Calculated properties

| Formula | System | Functional | Remark | ¹⁷O quadrupole coupling C_Q (eQV_zz/h) [MHz] |
|---|---|---|---|---|
| underdense amorphous InGaZnO₄ of density 5.24 g/cm³ | O atom (bonded to 2 In and 1 Zn; 3.96 Å from the defect) at an O vacancy (charge 0; the missing O was bonded to 3 In and 1 Zn; nearest metals In at 1.5 Å, In at 2.0 Å, Zn at 2.8 Å, In at 2.8 Å and In at 3.3 Å) | LAK on r²SCAN geometries | such values missed their lab check; a learned potential made the glass | -3.76 |